Relaxed structures from a DFT study of these cases:
- an O vacancy with added F near the interface of Al2O3 on Ga-terminated GaAs(001)
- an O vacancy near the interface of Al2O3 on Ga-terminated GaAs(001)

They can include metastable forms and reference structures, such as a clean host or a free molecule. Learned potentials proposed many of the starting structures, and made any amorphous part.

A periodic cell (Al56As48Ga56H2O94, charge +2), relaxed in r2SCAN:
256
Lattice="11.3358 0 0 0 11.3358 0 -0.0466 0.1965 31.2178" pbc="T T T"
O 1.924 4.216 0.188
Ga 8.721 8.711 0.159
Ga 8.232 2.773 0.284
Ga 5.841 5.517 0.339
Ga 2.664 8.834 0.277
Ga 0.195 11.265 0.321
Ga 5.34 0.515 0.527
Ga 2.943 2.977 0.983
As 9.871 4.34 1.398
As 1.31 7.185 1.482
As 7.099 7.311 1.469
As 4.149 10.125 1.737
As 9.934 10.102 1.732
As 1.388 1.411 1.882
As 7.022 1.521 1.903
As 4.432 4.497 1.998
Ga 8.509 5.811 2.915
Ga 11.28 3.028 2.996
Ga 0.018 8.595 3.048
Ga 5.666 8.672 3.002
Ga 2.747 5.911 3.053
Ga 8.511 0.102 3.202
Ga 2.828 0.107 3.297
Ga 5.767 3.033 3.364
As 9.896 7.206 4.447
As 9.897 1.641 4.505
As 1.375 4.423 4.456
As 4.215 7.314 4.466
As 7.048 10.033 4.533
As 4.246 1.593 4.627
As 7.192 4.523 4.584
As 1.365 10.017 4.58
Ga 11.308 0.196 5.91
Ga 2.79 3.048 5.942
Ga 11.317 5.834 5.9
Ga 5.645 5.906 5.896
Ga 8.499 8.631 5.909
Ga 5.679 0.166 5.979
Ga 8.538 3.045 5.975
Ga 2.844 8.684 5.966
As 4.231 4.486 7.322
As 1.406 7.26 7.333
As 9.891 10.113 7.319
As 1.377 1.616 7.352
As 7.087 1.63 7.358
As 9.929 4.451 7.391
As 7.052 7.286 7.365
As 4.239 10.121 7.39
Ga 5.647 3.069 8.731
Ga 0.005 8.718 8.717
Ga 2.812 0.227 8.766
Ga 8.5 0.205 8.752
Ga 11.32 3.026 8.795
Ga 2.831 5.891 8.761
Ga 8.474 5.866 8.764
Ga 5.666 8.726 8.793
As 9.908 7.321 10.129
As 9.892 1.605 10.219
As 4.22 1.683 10.159
As 1.398 4.487 10.165
As 7.04 4.473 10.2
As 4.222 7.332 10.207
As 1.407 10.126 10.184
As 7.09 10.159 10.196
Ga 5.647 0.275 11.542
Ga -0.016 5.928 11.541
Ga -0.012 0.177 11.61
Ga 8.456 3.045 11.599
Ga 2.802 3.1 11.572
Ga 5.647 5.937 11.609
Ga 8.531 8.726 11.566
Ga 2.826 8.76 11.647
As 9.899 4.529 12.94
As 1.402 1.65 12.968
As 7.007 1.656 13.035
As 4.135 4.59 13.006
As 1.344 7.335 13.048
As 7.119 7.358 13.004
As 4.29 10.219 13.014
As 9.954 10.049 13.077
Ga 8.469 0.148 14.332
Ga -0.022 3.11 14.294
Ga 5.551 3.187 14.34
Ga 2.839 0.295 14.39
Ga 8.531 5.93 14.394
Ga 5.753 8.819 14.407
Ga 2.764 6.024 14.503
Ga 0.014 8.652 14.623
As 9.795 1.699 15.608
As 6.959 4.634 15.704
As 4.164 1.835 15.825
As 4.224 7.579 15.801
As 1.287 4.477 15.866
As 1.519 10.204 15.892
As 7.221 10.144 15.981
As 9.869 7.11 16.139
Ga 0.046 0.482 16.902
Ga 8.149 2.941 16.901
Ga 5.791 0.502 16.984
Ga 5.669 6.19 17.103
Ga 2.48 2.945 17.307
Ga 3.378 9.383 17.347
Ga 10.784 5.082 17.385
Ga 8.322 8.411 17.533
O 1.271 1.653 17.867
O 6.877 1.858 17.906
O 9.321 3.908 17.992
O 6.648 7.608 18.082
O 4.566 10.939 18.141
H 5.001 5.292 18.186
O 10.66 11.308 18.53
O 3.32 8.531 18.897
O 2.85 3.75 19.009
O 0.049 4.609 19.111
O 9.511 8.634 19.145
Al 0.859 0.882 19.415
O 1.488 10.569 19.36
Al 9.905 3.507 19.636
Al 10.999 9.861 19.554
Al 6.968 2.001 19.679
Al 6.072 7.564 19.789
Al 4.77 11.349 19.826
O 8.627 2.12 20.124
Al 4.304 3.519 20.115
O 6.186 3.635 20.113
Al 1.53 4.582 20.108
O 6.497 0.329 20.185
O 11.008 2.118 20.185
Al 2.417 9.294 20.176
O 7.6 6.712 20.31
O 0.665 8.649 20.438
O 4.312 1.748 20.456
O 5.056 6.308 20.46
O 5.859 9.163 20.543
O 1.787 6.257 20.559
Al 9.022 7.685 20.603
O 9.028 4.559 20.838
Al 7.252 5.03 20.809
O 1.737 1.253 20.967
O 10.409 10.757 21.016
Al 9.709 1.081 21.078
Al 3.465 6.476 21.131
O 3.724 10.669 21.103
Al 7.091 10.314 21.24
O 3.29 4.42 21.292
Al 0.644 7.269 21.425
O 3.258 8.24 21.438
O 0.388 4.157 21.641
O 10.259 6.787 21.582
O 8.399 9.027 21.602
Al 3.26 1.056 21.804
Al 0.707 2.397 21.833
O 8.389 0.201 22.115
Al 4.67 9.219 22.114
Al 10.125 4.951 22.278
O 6.821 5.131 22.515
Al 9.524 10.103 22.462
O 10.623 1.609 22.62
O 6.18 10.344 22.811
O 2.226 2.645 22.933
O 5.833 7.823 22.941
O 3.527 6.288 22.98
Al 3.077 4.33 23.116
O 1.065 7.574 23.119
O 6.654 2.031 23.268
O 9.05 3.717 23.32
Al 5.417 6.07 23.3
O 4.002 0.716 23.392
Al 7.26 3.723 23.533
O 4.75 4.226 23.65
O 10.737 9.594 23.628
Al 7.557 0.397 23.723
O 3.654 9.317 23.674
Al 2.724 7.74 23.794
O 10.783 5.622 23.875
Al 6.782 8.982 23.899
Al 9.849 2.317 24.027
Al 10.867 7.411 24.119
O 8.28 10.013 24.153
O 1.527 0.623 24.316
Al 5.288 1.517 24.287
Al 3.087 10.828 24.528
O 2.083 4.37 24.623
Al 1.606 2.495 24.682
O 9.114 7.64 24.682
Al 0.445 10.627 24.665
O 8.752 1.243 24.828
O 11.196 2.956 24.937
O 5.384 6.223 25.048
O 6.45 0.386 25.188
O 6.91 4.149 25.174
O 1.814 9.724 25.268
Al 10.95 4.686 25.368
Al 9.514 9.319 25.372
Al 5.121 4.378 25.452
O 2.454 7.116 25.507
O 4.744 2.568 25.551
O 6.13 8.949 25.578
O 11.231 8.005 25.763
O 10.532 10.76 25.865
O 4.052 11.38 25.942
Al 2.315 5.392 26.091
O 9.485 5.084 26.287
Al 5.938 7.288 26.305
O 2.08 2.243 26.427
Al 1.504 8.38 26.368
Al 5.673 10.494 26.431
Al 7.835 1.098 26.456
Al 9.063 7.06 26.48
O 3.848 4.788 26.637
Al 3.759 1.693 26.666
Al 7.707 4.542 26.73
O 0.666 5.155 26.728
O 7.428 6.474 26.757
O 7.998 2.735 27.013
O 8.912 8.888 26.995
O 4.72 7.219 27.569
Al 10.551 11.032 27.599
O 6.752 11.449 27.597
O 9.118 0.67 27.85
Al 0.902 2.25 27.826
O 6.103 4.509 27.755
O 2.187 8.926 27.908
O 4.869 9.814 27.894
O 0.732 0.501 28.034
O 10.718 3.125 28.006
O 9.944 6.877 28.016
Al 10.447 5.144 28.084
Al 4.539 5.521 28.226
O 4.405 1.625 28.271
Al 9.058 2.614 28.437
Al 3.855 8.46 28.488
O 11.052 9.638 28.517
O 8.635 4.49 28.675
Al 9.676 8.514 28.751
O 2.937 5.53 28.888
Al 4.812 11.251 28.875
Al 1.453 10.306 28.963
O 1.926 2.854 29.127
Al 7.727 11.443 29.238
Al 6.965 4.822 29.276
O 3.033 11.288 29.358
Al 3.179 1.722 29.585
O 0.112 5.324 29.582
Al 1.762 4.634 29.731
O 5.632 5.935 29.724
O 8.461 9.816 29.678
O 8.314 1.853 29.897
O 6.058 11.434 30.111
O 3.717 8.499 30.18
H 10.863 0.941 30.366
O 9.825 7.725 30.469
O 1.216 10.105 30.738
O 6.992 4.267 30.934
O 4.021 2.015 31.073
Ga 10.906 6.276 31.137

A periodic cell (Al56As48Ga56H2O94, charge +1, net moment 1 μB), relaxed in r2SCAN:
256
Lattice="11.3358 0 0 0 11.3358 0 -0.0466 0.1965 31.2178" pbc="T T T"
Ga 8.707 8.682 0.15
O 1.882 4.175 0.205
Ga 8.209 2.753 0.293
Ga 5.825 5.508 0.34
Ga 2.646 8.813 0.253
Ga 0.176 11.246 0.306
Ga 5.322 0.476 0.52
Ga 2.918 2.936 0.98
As 9.851 4.316 1.395
As 1.295 7.168 1.476
As 7.086 7.287 1.474
As 4.13 10.084 1.725
As 9.917 10.074 1.719
As 1.361 1.374 1.88
As 6.997 1.487 1.9
As 4.407 4.466 1.98
Ga 8.484 5.776 2.918
Ga 11.251 2.992 2.993
Ga 2.721 5.871 3.044
Ga 5.639 8.634 3.004
Ga 11.324 8.563 3.044
Ga 8.484 0.063 3.196
Ga 2.798 0.061 3.288
Ga 5.734 2.998 3.354
As 1.346 4.385 4.447
As 9.867 7.171 4.442
As 9.866 1.6 4.497
As 4.183 7.269 4.456
As 7.018 9.996 4.526
As 4.213 1.554 4.612
As 7.158 4.483 4.576
As 1.331 9.976 4.572
Ga 11.27 0.15 5.909
Ga 2.752 2.999 5.938
Ga 11.283 5.79 5.895
Ga 5.605 5.857 5.894
Ga 8.458 8.587 5.908
Ga 5.638 0.123 5.972
Ga 8.499 2.998 5.966
Ga 2.801 8.63 5.955
As 1.338 1.565 7.345
As 7.047 1.583 7.346
As 4.191 4.434 7.318
As 1.365 7.211 7.328
As 9.848 10.067 7.313
As 9.89 4.404 7.374
As 7.008 7.239 7.356
As 4.19 10.068 7.365
Ga 5.604 3.01 8.733
Ga 11.289 8.663 8.717
Ga 2.763 0.154 8.758
Ga 8.45 0.157 8.752
Ga 11.274 2.977 8.786
Ga 2.784 5.834 8.762
Ga 8.429 5.812 8.754
Ga 5.606 8.675 8.779
As 4.182 1.593 10.137
As 9.854 7.263 10.12
As 9.844 1.563 10.207
As 1.349 4.426 10.157
As 6.999 4.421 10.188
As 4.167 7.284 10.197
As 1.345 10.068 10.18
As 7.024 10.106 10.173
Ga 2.756 3.002 11.535
Ga 11.267 5.87 11.54
Ga 8.456 8.672 11.541
Ga 11.258 0.127 11.611
Ga 5.596 0.199 11.563
Ga 8.41 2.997 11.604
Ga 5.602 5.889 11.594
Ga 2.75 8.688 11.653
As 4.094 4.49 12.924
As 1.358 1.583 12.958
As 6.969 1.6 13.032
As 9.848 4.481 12.951
As 7.063 7.312 12.997
As 9.854 10.003 13.038
As 4.208 10.143 13.014
As 1.268 7.261 13.057
Ga 11.264 3.038 14.287
Ga 5.515 3.147 14.311
Ga 2.774 0.212 14.419
Ga 2.687 5.845 14.435
Ga 8.488 5.907 14.41
Ga 5.627 8.715 14.417
Ga 8.398 11.416 14.364
Ga 11.236 8.623 14.598
As 9.795 1.615 15.624
As 6.936 4.572 15.696
As 4.137 7.309 15.726
As 4.117 1.82 15.776
As 1.236 4.367 15.891
As 1.441 10.076 15.868
As 7.025 10.136 15.963
As 9.774 7.139 16.165
Ga 0.128 0.45 16.889
Ga 8.208 2.942 16.882
Ga 5.727 0.591 17.058
Ga 5.616 6.073 17.133
Ga 3.51 9.282 17.066
Ga 2.498 2.87 17.37
Ga 10.772 5.131 17.364
Ga 8.118 8.485 17.482
O 6.957 1.906 17.913
O 1.412 1.469 17.96
O 9.359 3.925 17.994
O 6.551 7.508 18.065
H 4.966 5.146 18.221
O 4.551 0.182 18.385
O 10.749 11.294 18.523
O 3.588 8.723 18.768
O 2.87 3.786 19.033
O 0.088 4.679 19.104
O 8.984 8.995 19.073
Al 0.875 0.704 19.496
Al 10.755 9.837 19.519
Al 9.99 3.554 19.632
Al 7.073 2.113 19.667
O 1.323 10.245 19.7
Al 6.134 7.592 19.806
Al 4.862 0.422 20.013
O 8.716 2.204 20.132
Al 4.369 3.717 20.139
O 6.282 3.738 20.112
Al 1.569 4.699 20.101
Al 2.889 9.56 20.087
O 11.085 2.135 20.18
O 6.59 0.497 20.325
O 7.703 6.778 20.322
O 10.926 8.236 20.255
O 1.754 6.437 20.509
O 5.063 6.367 20.489
Al 9.131 7.838 20.578
O 5.96 9.183 20.587
O 4.346 2.015 20.734
Al 7.389 5.098 20.832
O 9.141 4.604 20.863
O 1.76 1.178 21.007
O 10.39 10.829 20.991
Al 9.743 1.156 21.108
Al 3.451 6.607 21.126
O 3.848 10.819 21.111
Al 7.159 10.36 21.242
O 3.241 4.594 21.267
Al 0.498 7.302 21.387
O 3.357 8.379 21.355
O 0.458 4.211 21.647
O 8.446 9.073 21.705
Al 0.746 2.432 21.767
Al 3.241 1.218 21.936
O 10.172 6.78 22.011
O 8.451 0.285 22.166
Al 4.815 9.24 22.171
Al 10.166 4.944 22.367
O 6.876 5.158 22.523
Al 9.566 10.19 22.476
O 10.686 1.672 22.63
O 2.284 2.668 22.893
O 6.287 10.354 22.857
O 3.521 6.402 22.974
O 1.058 7.663 23.028
O 5.92 7.841 22.95
Al 3.068 4.419 23.086
O 6.685 2.057 23.299
Al 5.441 6.115 23.268
O 4.044 0.724 23.442
O 9.079 3.726 23.358
Al 7.288 3.744 23.54
O 4.745 4.298 23.595
O 10.788 9.679 23.591
O 3.71 9.328 23.668
Al 7.589 0.404 23.752
Al 2.68 7.817 23.808
Al 10.752 7.34 23.929
Al 7.003 8.913 23.893
O 10.881 5.552 23.979
Al 9.888 2.323 24.053
O 8.37 10.085 24.208
O 1.594 0.647 24.324
Al 5.332 1.532 24.306
Al 3.139 10.825 24.53
O 2.126 4.362 24.619
O 9.003 7.67 24.623
Al 0.488 10.665 24.633
Al 1.651 2.51 24.681
O 8.78 1.277 24.864
O 11.237 2.933 24.983
O 5.395 6.244 25.026
O 6.481 0.417 25.223
O 6.897 4.158 25.179
O 1.828 9.684 25.191
Al 5.104 4.415 25.402
Al 9.61 9.312 25.36
O 4.723 2.604 25.52
Al 10.973 4.649 25.454
O 2.396 7.114 25.488
O 11.147 8.007 25.633
O 6.212 8.947 25.557
O 10.612 10.765 25.873
O 4.078 11.378 25.962
Al 2.326 5.399 26.081
O 9.487 5.072 26.319
Al 5.957 7.303 26.286
Al 1.421 8.374 26.315
O 2.105 2.252 26.436
Al 5.714 10.474 26.409
Al 7.846 1.111 26.474
Al 9.073 7.075 26.457
O 3.869 4.82 26.63
Al 3.783 1.705 26.659
Al 7.694 4.548 26.733
O 0.706 5.137 26.777
O 7.441 6.478 26.757
O 7.996 2.748 27.045
O 8.952 8.896 26.98
O 4.726 7.22 27.546
Al 10.566 11.039 27.6
O 6.744 11.454 27.623
O 9.122 0.664 27.85
Al 0.915 2.254 27.823
O 6.127 4.518 27.788
O 2.165 8.929 27.837
O 4.892 9.796 27.867
O 0.743 0.507 28.042
O 10.725 3.121 28.015
O 9.973 6.887 27.994
Al 10.439 5.149 28.118
Al 4.573 5.53 28.233
O 4.435 1.647 28.263
Al 3.837 8.468 28.435
Al 9.066 2.621 28.459
O 11.063 9.637 28.511
O 8.668 4.497 28.731
Al 9.685 8.516 28.741
Al 4.865 11.26 28.821
O 3.001 5.478 28.947
Al 1.475 10.305 28.937
O 1.936 2.838 29.135
Al 7.737 11.435 29.248
Al 6.992 4.841 29.3
O 3.067 11.274 29.302
Al 3.197 1.703 29.565
O 0.133 5.33 29.589
Al 1.776 4.614 29.746
O 5.68 5.983 29.728
O 8.466 9.803 29.672
O 8.318 1.839 29.905
O 3.654 8.477 30.123
O 6.063 11.416 30.111
H 10.828 0.92 30.36
O 9.816 7.704 30.456
O 1.228 10.117 30.715
O 6.962 4.24 30.94
O 4.003 1.976 31.075
Ga 10.903 6.26 31.146

A periodic cell (Al56As48Ga56H2O94, charge +1, net moment 1 μB), relaxed in r2SCAN:
256
Lattice="11.3358 0 0 0 11.3358 0 -0.0466 0.1965 31.2178" pbc="T T T"
Ga 8.708 8.682 0.148
O 1.882 4.173 0.203
Ga 8.21 2.751 0.292
Ga 5.825 5.506 0.339
Ga 2.647 8.811 0.252
Ga 0.177 11.245 0.306
Ga 5.322 0.474 0.519
Ga 2.917 2.934 0.979
As 9.85 4.315 1.394
As 1.295 7.166 1.476
As 7.086 7.286 1.474
As 4.13 10.082 1.725
As 9.916 10.072 1.719
As 1.361 1.374 1.881
As 6.997 1.485 1.899
As 4.406 4.464 1.98
Ga 8.482 5.774 2.918
Ga 11.249 2.989 2.994
Ga 2.719 5.868 3.044
Ga 5.638 8.631 3.005
Ga 11.321 8.56 3.044
Ga 8.482 0.061 3.196
Ga 2.796 0.058 3.289
Ga 5.733 2.995 3.354
As 1.343 4.383 4.449
As 9.864 7.167 4.443
As 9.864 1.597 4.498
As 4.18 7.266 4.458
As 7.016 9.995 4.528
As 4.21 1.551 4.613
As 7.156 4.48 4.576
As 1.329 9.973 4.572
Ga 11.266 0.146 5.91
Ga 2.748 2.995 5.939
Ga 11.279 5.787 5.898
Ga 5.602 5.853 5.895
Ga 8.455 8.583 5.909
Ga 5.635 0.121 5.974
Ga 8.495 2.994 5.968
Ga 2.796 8.625 5.958
As 1.334 1.56 7.346
As 4.186 4.43 7.319
As 1.357 7.209 7.333
As 9.843 10.063 7.314
As 7.043 1.581 7.35
As 9.885 4.4 7.377
As 7.005 7.234 7.357
As 4.187 10.063 7.367
Ga 5.598 3.008 8.736
Ga 11.276 8.657 8.724
Ga 2.755 0.146 8.76
Ga 8.446 0.152 8.754
Ga 11.268 2.97 8.786
Ga 2.777 5.829 8.762
Ga 8.423 5.807 8.757
Ga 5.602 8.67 8.781
As 4.176 1.585 10.136
As 9.839 7.258 10.131
As 9.839 1.556 10.21
As 1.342 4.42 10.156
As 6.992 4.419 10.193
As 4.161 7.279 10.197
As 1.335 10.061 10.185
As 7.022 10.098 10.177
Ga 2.741 2.984 11.529
Ga 11.258 5.861 11.54
Ga 11.248 0.117 11.618
Ga 5.591 0.192 11.563
Ga 8.404 2.991 11.605
Ga 5.593 5.888 11.6
Ga 8.431 8.658 11.563
Ga 2.736 8.673 11.654
As 4.092 4.465 12.91
As 1.348 1.572 12.965
As 6.967 1.589 13.033
As 9.835 4.478 12.951
As 7.019 7.32 13.032
As 9.838 9.994 13.048
As 4.194 10.138 13.01
As 1.264 7.243 13.056
Ga 11.252 3.03 14.288
Ga 5.514 3.135 14.31
Ga 2.783 0.212 14.425
Ga 2.692 5.803 14.411
Ga 8.476 5.911 14.408
Ga 8.379 11.405 14.381
Ga 5.582 8.745 14.466
Ga 11.23 8.623 14.583
As 9.793 1.603 15.625
As 6.939 4.561 15.691
As 4.108 7.257 15.728
As 4.122 1.813 15.78
As 1.431 10.058 15.849
As 1.238 4.352 15.88
As 7.004 10.137 15.993
As 9.772 7.143 16.144
Ga 0.13 0.435 16.885
Ga 8.22 2.942 16.884
Ga 5.716 0.594 17.089
Ga 5.619 6.048 17.136
Ga 2.536 8.299 17.288
Ga 2.503 2.862 17.37
Ga 10.795 5.152 17.359
Ga 8.118 8.47 17.48
O 1.409 1.466 17.948
O 6.968 1.911 17.912
O 9.374 3.935 17.984
O 6.56 7.478 18.059
H 4.97 5.121 18.225
O 4.532 0.246 18.407
O 10.752 11.292 18.52
O 3.563 8.715 18.71
O 2.876 3.782 19.032
O 0.098 4.687 19.1
O 8.992 8.984 19.064
Al 0.885 0.705 19.489
Al 10.767 9.836 19.515
Al 10.002 3.56 19.622
Al 7.085 2.119 19.664
O 1.336 10.248 19.688
Al 6.144 7.586 19.799
Al 4.87 0.453 20.027
Al 2.921 9.578 20.047
O 8.728 2.208 20.124
Al 4.377 3.727 20.141
O 6.294 3.741 20.11
Al 1.578 4.706 20.099
O 11.095 2.139 20.172
O 6.601 0.506 20.327
O 7.71 6.778 20.324
O 10.931 8.243 20.262
O 1.759 6.445 20.509
O 5.066 6.365 20.48
Al 9.138 7.839 20.575
O 5.964 9.182 20.571
O 4.357 2.035 20.764
Al 7.401 5.097 20.832
O 9.152 4.605 20.86
O 1.768 1.181 21.002
O 10.399 10.832 20.985
Al 9.752 1.159 21.102
Al 3.456 6.621 21.121
O 3.863 10.825 21.107
Al 7.162 10.359 21.231
O 3.242 4.603 21.264
O 3.372 8.394 21.33
Al 0.507 7.31 21.389
O 0.465 4.215 21.643
O 8.45 9.078 21.695
Al 0.752 2.435 21.759
Al 3.242 1.227 21.943
O 10.18 6.782 22.012
O 8.461 0.288 22.164
Al 4.813 9.25 22.157
Al 10.175 4.947 22.365
O 6.881 5.16 22.521
Al 9.572 10.192 22.468
O 10.693 1.678 22.623
O 6.288 10.359 22.846
O 2.286 2.671 22.892
O 5.921 7.846 22.942
O 3.525 6.414 22.968
O 1.065 7.667 23.031
Al 3.068 4.425 23.08
O 6.691 2.06 23.297
Al 5.444 6.121 23.263
O 4.047 0.726 23.444
O 9.084 3.729 23.356
Al 7.294 3.747 23.538
O 4.746 4.305 23.59
O 10.789 9.682 23.589
Al 7.596 0.406 23.747
O 3.712 9.332 23.66
Al 2.685 7.822 23.812
Al 10.759 7.339 23.93
Al 6.991 8.924 23.888
Al 9.893 2.324 24.047
O 10.89 5.551 23.979
O 8.368 10.082 24.205
O 1.597 0.647 24.322
Al 5.338 1.535 24.303
Al 3.142 10.827 24.528
O 2.13 4.365 24.616
O 9.015 7.665 24.624
Al 0.491 10.664 24.631
Al 1.654 2.512 24.678
O 8.786 1.277 24.861
O 11.241 2.932 24.982
O 5.398 6.249 25.022
O 6.486 0.418 25.219
O 6.899 4.16 25.176
O 1.834 9.684 25.188
Al 5.105 4.419 25.395
Al 9.611 9.311 25.355
O 4.726 2.607 25.515
Al 10.975 4.648 25.454
O 2.403 7.115 25.491
O 11.155 8.01 25.633
O 6.209 8.95 25.554
O 10.615 10.764 25.871
O 4.081 11.379 25.962
Al 2.329 5.399 26.081
O 9.489 5.071 26.319
Al 5.959 7.304 26.283
Al 1.426 8.376 26.316
O 2.108 2.254 26.434
Al 5.715 10.476 26.408
Al 7.85 1.111 26.47
Al 9.075 7.075 26.455
O 3.873 4.822 26.628
Al 3.786 1.707 26.657
Al 7.694 4.549 26.731
O 0.71 5.136 26.777
O 7.442 6.479 26.754
O 7.998 2.749 27.043
O 8.954 8.896 26.977
O 4.729 7.22 27.546
Al 10.567 11.038 27.597
O 6.746 11.456 27.621
O 9.125 0.664 27.847
Al 0.917 2.254 27.82
O 6.131 4.518 27.789
O 2.169 8.93 27.838
O 4.895 9.797 27.867
O 0.744 0.507 28.04
O 10.727 3.12 28.014
O 9.975 6.887 27.992
Al 10.44 5.149 28.117
Al 4.577 5.53 28.231
O 4.436 1.648 28.262
Al 3.841 8.469 28.435
Al 9.068 2.621 28.457
O 11.065 9.637 28.511
O 8.671 4.496 28.732
Al 9.687 8.516 28.738
Al 4.866 11.262 28.819
O 3.004 5.475 28.946
Al 1.477 10.306 28.936
O 1.937 2.837 29.133
Al 7.738 11.435 29.246
Al 6.994 4.84 29.3
O 3.068 11.274 29.301
Al 3.197 1.703 29.563
O 0.134 5.33 29.588
Al 1.777 4.613 29.744
O 5.682 5.983 29.728
O 8.466 9.803 29.67
O 8.319 1.838 29.904
O 3.656 8.475 30.123
O 6.064 11.417 30.11
H 10.828 0.919 30.36
O 9.816 7.704 30.455
O 1.229 10.117 30.714
O 6.961 4.238 30.94
O 4.002 1.974 31.075
Ga 10.904 6.26 31.145
